DFT results

When AlZrHf (Pm) is calculated with PET-OMat-S (machine-learned potential), the atomic volume is 20.7 Å3/atom.